1. amorphous oxide of Ga and Zn in the atomic ratio 1:2, O atom (bonded to 1 Ga and 2 Zn; 2.82 Å from the defect) at an O vacancy (charge 0; the missing O was bonded to 1 Ga and 3 Zn; nearest metals Zn at 1.5 Å, Ga at 1.7 Å, Zn at 2.2 Å, Zn at 2.2 Å and Zn at 3.3 Å): HSE06 on r2SCAN geometries (remark: such values missed their lab check; a learned potential made the glass) quadrupole coupling C_Q of ¹⁷O 5.08 MHz
2. amorphous oxide of Ga and Zn in the atomic ratio 1:1, O atom (bonded to 3 Ga; 1.87 Å from the defect) at interstitial H (charge -1; as a hydroxyl; nearest metals Zn at 2.2 Å, Zn at 2.5 Å, Ga at 2.7 Å, Ga at 2.8 Å and Ga at 3.0 Å): DFT (r2SCAN) (remark: such values missed their lab check; a learned potential made the glass; metals trap two of the electrons; the sign means little, as η is near 1) quadrupole coupling C_Q of ¹⁷O -4.56 MHz, field-gradient asymmetry η 0.99
3. amorphous In-Ga-Zn-O (In:Ga:Zn = 1:3:6), O atom (bonded to 1 In, 1 Ga and 2 Zn; to 1 In, 1 Ga and 1 Zn without the defect; 3.65 Å from the defect) at an O vacancy with one H 3.6 Å away (charge -1; as H on metal; the missing O was bonded to 4 Zn; the metals nearest to the vacant site are Zn at 1.6 Å, In at 1.6 Å, Zn at 1.9 Å, Zn at 3.3 Å and Zn at 3.5 Å): LAK on r2SCAN geometries (remark: such values missed their lab check; a learned potential made the glass; metals trap two of the electrons, and in HSE06 such forms are almost never as stable as charge +1) quadrupole coupling C_Q of ¹⁷O 2.65 MHz
4. amorphous In-Ga-Zn oxide (In:Ga:Zn = 3:2:1), O atom (bonded to 1 Ga and 2 Zn; 3.73 Å from the defect) at interstitial H (charge +1; as a hydroxyl; nearest metals Ga at 2.5 Å, In at 2.6 Å, Ga at 2.6 Å, In at 2.7 Å and In at 2.8 Å): HSE06 on r2SCAN geometries (remark: such values missed their lab check; a learned potential made the glass) quadrupole coupling C_Q of ¹⁷O 5.60 MHz
5. amorphous In-Zn oxide (In:Zn = 5:1), O atom (bonded to 4 In; 3.67 Å from the defect) at interstitial H (charge -1; as H on metal; nearest metals In at 1.7 Å, In at 1.8 Å, In at 2.7 Å, Zn at 3.4 Å and Zn at 3.6 Å): LAK on r2SCAN geometries (remark: such values missed their lab check; a learned potential made the glass; usually not the lowest form at this charge) quadrupole coupling C_Q of ¹⁷O -2.01 MHz
6. In2O3 (amorphous), O atom (bonded to 4 In at 2.06 to 2.44 Å), defect-free, melt-quenched sample 6: DFT (r2SCAN) (remark: such values missed their lab check; a learned potential made the glass) quadrupole coupling C_Q of ¹⁷O -2.35 MHz, field-gradient asymmetry η 0.85
7. amorphous oxide of In and Ga in the atomic ratio 1:2, O atom (bonded to 1 In and 2 Ga; 3.64 Å from the defect) at interstitial H (charge +1; as a hydroxyl; nearest metals Ga at 2.3 Å, In at 2.4 Å, In at 2.6 Å, Ga at 2.7 Å and In at 2.9 Å): HSE06 on r2SCAN geometries (remark: such values missed their lab check; a learned potential made the glass; the sign means little, as η is near 1) quadrupole coupling C_Q of ¹⁷O 4.90 MHz
8. amorphous In-Ga-Zn oxide (In:Ga:Zn = 2:3:1), O atom (bonded to 3 In and 1 Zn; to 3 In without the defect; 3.51 Å from the defect) at an O vacancy holding one H (charge +1; as H on metal; the missing O was bonded to 2 In and 2 Ga; nearest metals In at 2.1 Å, Ga at 2.2 Å, Ga at 2.4 Å, In at 2.5 Å and Zn at 2.9 Å): DFT (r2SCAN) (remark: such values missed their lab check; a learned potential made the glass) quadrupole coupling C_Q of ¹⁷O 4.77 MHz, field-gradient asymmetry η 0.51
9. amorphous oxide of In and Zn in the atomic ratio 1:1, O atom (bonded to 1 In and 3 Zn; 3.00 Å from the defect) at interstitial H (charge +1; as a hydroxyl; nearest metals In at 2.6 Å, In at 2.6 Å, In at 2.8 Å, Zn at 2.9 Å and Zn at 3.1 Å): LAK on r2SCAN geometries (remark: such values missed their lab check; a learned potential made the glass) quadrupole coupling C_Q of ¹⁷O -1.50 MHz
10. amorphous In-Ga oxide (In:Ga = 1:1), O atom (bonded to 2 In and 1 Ga; 2.67 Å from the defect) at interstitial H (charge -1; as H on metal; nearest metals In at 1.8 Å, In at 2.2 Å, In at 2.5 Å, Ga at 3.0 Å and Ga at 3.2 Å): LAK on r2SCAN geometries (remark: such values missed their lab check; a learned potential made the glass; usually not the lowest form at this charge) quadrupole coupling C_Q of ¹⁷O 4.53 MHz
11. amorphous In-Ga-Zn-O (In:Ga:Zn = 1:3:2), O atom (bonded to 2 Ga and 1 Zn; 2.78 Å from the defect) (the higher in coupling of 2 such) at interstitial H (charge +1; as a hydroxyl; nearest metals Ga at 2.3 Å, Ga at 2.4 Å, Zn at 2.5 Å, Zn at 2.9 Å and Ga at 3.1 Å): LAK on r2SCAN geometries (remark: such values missed their lab check; a learned potential made the glass; includes a lasting rearrangement of the glass) quadrupole coupling C_Q of ¹⁷O 5.63 MHz
12. amorphous oxide of Ga and Zn in the atomic ratio 5:1, O atom (bonded to 3 Ga; 2.61 Å from the defect) (the lower in coupling of 2 such) at an O vacancy holding two H (charge +2; as one H on metal and a hydroxyl; the missing O was bonded to 3 Ga; nearest metals Ga at 1.9 Å, Ga at 2.0 Å, Ga at 2.1 Å, Zn at 3.0 Å and Ga at 3.1 Å): DFT (r2SCAN) (remark: such values missed their lab check; a learned potential made the glass) quadrupole coupling C_Q of ¹⁷O 4.92 MHz, field-gradient asymmetry η 0.50
13. amorphous In-Ga-Zn-O (In:Ga:Zn = 2:1:2), O atom (bonded to 1 Ga and 2 Zn at 1.83 to 2.00 Å), defect-free, melt-quenched sample 5: HSE06 on r2SCAN geometries (remark: such values missed their lab check; a learned potential made the glass) quadrupole coupling C_Q of ¹⁷O 2.30 MHz
14. amorphous oxide of In and Ga in the atomic ratio 2:1, O atom (bonded to 1 In and 2 Ga at 1.82 to 2.20 Å), defect-free, melt-quenched sample 7: DFT (r2SCAN) (remark: such values missed their lab check; a learned potential made the glass) quadrupole coupling C_Q of ¹⁷O 4.82 MHz, field-gradient asymmetry η 0.70
15. amorphous oxide of In and Zn in the atomic ratio 1:3, O atom (bonded to 2 In and 2 Zn; 3.40 Å from the defect) at an O vacancy holding two H (charge 0; as two H on metals; the missing O was bonded to 3 In and 1 Zn; nearest metals In at 1.7 Å, Zn at 2.3 Å, In at 2.4 Å, In at 2.7 Å and In at 3.6 Å): LAK on r2SCAN geometries (remark: such values missed their lab check; a learned potential made the glass) quadrupole coupling C_Q of ¹⁷O 2.62 MHz
16. amorphous oxide of In and Ga in the atomic ratio 3:1, O atom (bonded to 3 In and 1 Ga at 1.84 to 2.52 Å), defect-free, melt-quenched sample 5: HSE06 on r2SCAN geometries (remark: such values missed their lab check; a learned potential made the glass; the sign means little, as η is near 1) quadrupole coupling C_Q of ¹⁷O -3.59 MHz
17. amorphous In-Ga-Zn oxide (In:Ga:Zn = 5:1:3), O atom (bonded to 2 In and 2 Zn; 3.46 Å from the defect) at an O vacancy (charge +2; the missing O was bonded to 1 In, 1 Ga and 1 Zn; nearest metals Ga at 1.8 Å, Zn at 2.1 Å, In at 2.4 Å, Zn at 3.3 Å and In at 3.4 Å): DFT (r2SCAN) (remark: such values missed their lab check; a learned potential made the glass) quadrupole coupling C_Q of ¹⁷O 1.49 MHz, field-gradient asymmetry η 0.87
18. amorphous oxide of In and Ga in the atomic ratio 1:5, O atom (bonded to 3 Ga; 2.44 Å from the defect) at interstitial H (charge -1; as a hydroxyl; nearest metals Ga at 2.4 Å, Ga at 2.5 Å, In at 2.6 Å, Ga at 3.0 Å and Ga at 3.1 Å): HSE06 on r2SCAN geometries (remark: such values missed their lab check; a learned potential made the glass; metals trap two of the electrons, and in HSE06 such forms are almost never as stable as charge +1) quadrupole coupling C_Q of ¹⁷O 6.48 MHz
19. amorphous In-Ga-Zn-O (In:Ga:Zn = 2:1:3), O atom (neighbours Zn at 1.94 Å (which has 4 O), Ga at 1.96 Å (5 O), Zn at 2.03 Å (4 O), Zn at 2.06 Å (5 O); 3.04 Å from the defect) at an O vacancy holding one H (charge +1; as H on metal; the missing O was bonded to 1 In and 2 Zn; nearest metals Zn at 1.8 Å, In at 2.0 Å, Zn at 2.6 Å, Zn at 3.4 Å and Zn at 3.4 Å): DFT (r2SCAN) (remark: such values missed their lab check; a learned potential made the glass) quadrupole coupling C_Q of ¹⁷O -2.68 MHz, field-gradient asymmetry η 0.56
20. amorphous oxide of Ga and Zn in the atomic ratio 2:1, O atom (bonded to 1 Ga and 2 Zn; to 1 Ga and 3 Zn without the defect; 2.82 Å from the defect) at an O vacancy (charge 0; the missing O was bonded to 2 Ga and 1 Zn; nearest metals Zn at 1.5 Å, Ga at 1.6 Å, Ga at 1.8 Å, Ga at 3.1 Å and Ga at 3.3 Å): DFT (r2SCAN) (remark: such values missed their lab check; a learned potential made the glass) quadrupole coupling C_Q of ¹⁷O 4.27 MHz, field-gradient asymmetry η 0.03
21. amorphous In-Ga-Zn-O (In:Ga:Zn = 5:1:6), O atom (bonded to 3 In and 1 Zn; 2.90 Å from the defect) at an O vacancy holding one H (charge -1; as H on metal; the missing O was bonded to 3 In and 1 Ga; nearest metals In at 2.2 Å, In at 2.6 Å, Ga at 2.7 Å, In at 2.8 Å and In at 3.3 Å): HSE06 on r2SCAN geometries (remark: such values missed their lab check; a learned potential made the glass; it may ionize in a larger cell; metals trap two of the electrons, and in HSE06 such forms are almost never as stable as charge +1) quadrupole coupling C_Q of ¹⁷O -3.07 MHz
22. amorphous oxide of In and Zn in the atomic ratio 2:1, O atom (bonded to 4 In; 3.49 Å from the defect) at interstitial H (charge -1; as a hydroxyl; nearest metals Zn at 2.4 Å, In at 2.6 Å, In at 2.7 Å, Zn at 2.8 Å and In at 2.9 Å): HSE06 on r2SCAN geometries (remark: such values missed their lab check; a learned potential made the glass; it may ionize in a larger cell; metals trap two of the electrons, and in HSE06 such forms are almost never as stable as charge +1; includes a lasting rearrangement of the glass) quadrupole coupling C_Q of ¹⁷O -2.68 MHz
23. amorphous In-Ga-Zn-O (In:Ga:Zn = 4:2:3), O atom (bonded to 1 In, 1 Ga and 1 Zn; 2.89 Å from the defect) at an O vacancy with one H 2.2 Å away (charge -1; as H on metal; the missing O was bonded to 1 In, 1 Ga and 2 Zn; the metals nearest to the vacant site are Zn at 1.4 Å, Ga at 1.5 Å, Zn at 2.0 Å, In at 2.4 Å and Zn at 3.4 Å): HSE06 on r2SCAN geometries (remark: such values missed their lab check; a learned potential made the glass; it may ionize in a larger cell; metals trap two of the electrons, and in HSE06 such forms are almost never as stable as charge +1) quadrupole coupling C_Q of ¹⁷O 5.98 MHz
24. amorphous In-Ga-Zn oxide (In:Ga:Zn = 10:1:1), O atom (bonded to 4 In; 3.76 Å from the defect) at interstitial H (charge +1; as a hydroxyl; nearest metals In at 2.7 Å, In at 2.7 Å, In at 2.9 Å, Zn at 3.1 Å and In at 3.1 Å): LAK on r2SCAN geometries (remark: such values missed their lab check; a learned potential made the glass) quadrupole coupling C_Q of ¹⁷O 1.69 MHz
25. amorphous In-Ga-Zn oxide (In:Ga:Zn = 1:4:1), O atom (bonded to 1 In, 1 Ga and 1 Zn at 1.85 to 2.04 Å), defect-free, quenched sample 6: HSE06 on r2SCAN geometries (remark: such values missed their lab check; a learned potential made the glass) quadrupole coupling C_Q of ¹⁷O 4.82 MHz
26. amorphous In-Ga-Zn-O (In:Ga:Zn = 3:1:1), O atom (bonded to 3 In; 3.20 Å from the defect) at interstitial H (charge +1; as a hydroxyl; nearest metals Ga at 2.4 Å, In at 2.6 Å, Ga at 2.6 Å, In at 2.9 Å and In at 2.9 Å): DFT (r2SCAN) (remark: such values missed their lab check; a learned potential made the glass) quadrupole coupling C_Q of ¹⁷O 4.69 MHz, field-gradient asymmetry η 0.41
27. reduced-density amorphous InGaZnO4 (ρ = 5.24 g cm⁻³), O atom (neighbours Zn at 1.95 Å (which has 4 O), Zn at 1.95 Å (4 O), In at 2.14 Å (6 O), In at 2.29 Å (4 O); 3.68 Å from the defect) at an O vacancy holding one H (charge -1; as H on metal; the missing O was bonded to 2 In and 1 Zn; nearest metals In at 1.5 Å, In at 1.8 Å, Zn at 2.1 Å, Ga at 3.3 Å and Zn at 3.5 Å): DFT (r2SCAN) (remark: such values missed their lab check; a learned potential made the glass; it may ionize in a larger cell; metals trap two of the electrons, and in HSE06 such forms are almost never as stable as charge +1) quadrupole coupling C_Q of ¹⁷O -1.85 MHz, field-gradient asymmetry η 0.53
28. amorphous In-Ga-Zn-O (In:Ga:Zn = 1:1:4), O atom (bonded to 4 Zn; 2.59 Å from the defect) at interstitial H (charge -1; as H on metal; nearest metals Zn at 1.8 Å, Ga at 1.8 Å, Zn at 2.2 Å, Zn at 2.5 Å and Zn at 2.7 Å): HSE06 on r2SCAN geometries (remark: such values missed their lab check; a learned potential made the glass; usually not the lowest form at this charge) quadrupole coupling C_Q of ¹⁷O 1.67 MHz
29. Ga2O3 (amorphous), O atom (bonded to 3 Ga; 3.31 Å from the defect) at an O vacancy holding one H (charge +1; as H on metal; the missing O was bonded to 3 Ga; nearest metals Ga at 1.7 Å, Ga at 2.1 Å, Ga at 2.3 Å, Ga at 3.3 Å and Ga at 3.3 Å): DFT (r2SCAN) (remark: such values missed their lab check; a learned potential made the glass) quadrupole coupling C_Q of ¹⁷O 5.72 MHz, field-gradient asymmetry η 0.13
30. amorphous In-Ga-Zn-O (In:Ga:Zn = 1:1:2), O atom (bonded to 1 In, 1 Ga and 1 Zn; 2.75 Å from the defect) at an O vacancy (charge +2; the missing O was bonded to 1 Ga and 3 Zn; nearest metals Zn at 2.2 Å, Zn at 2.3 Å, Zn at 2.3 Å, Ga at 2.7 Å and Zn at 3.2 Å): DFT (r2SCAN) (remark: such values missed their lab check; a learned potential made the glass) quadrupole coupling C_Q of ¹⁷O 3.25 MHz, field-gradient asymmetry η 0.67
31. amorphous In-Ga-Zn-O (In:Ga:Zn = 4:1:1), O atom (bonded to 3 In; 2.83 Å from the defect) at an O vacancy (charge +2; the missing O was bonded to 2 In and 1 Ga; nearest metals In at 2.5 Å, Ga at 2.6 Å, In at 2.6 Å, In at 3.2 Å and In at 3.5 Å): LAK on r2SCAN geometries (remark: such values missed their lab check; a learned potential made the glass) quadrupole coupling C_Q of ¹⁷O 4.18 MHz
32. amorphous In-Ga-Zn-O (In:Ga:Zn = 2:1:1), O atom (bonded to 1 In, 1 Ga and 1 Zn; 3.35 Å from the defect) at interstitial H (charge +1; as a hydroxyl; nearest metals Ga at 2.4 Å, Ga at 2.6 Å, Ga at 2.8 Å, In at 3.1 Å and Zn at 3.1 Å): HSE06 on r2SCAN geometries (remark: such values missed their lab check; a learned potential made the glass) quadrupole coupling C_Q of ¹⁷O 4.46 MHz